DFT-LDA run on In2Sn2BiSb in #115 (remark: doubtful: the cell and its end members may not have kept one structure) finished: energy of mixing from InSnBi and InSnSb in the F-43m structure = -1.119 meV/atom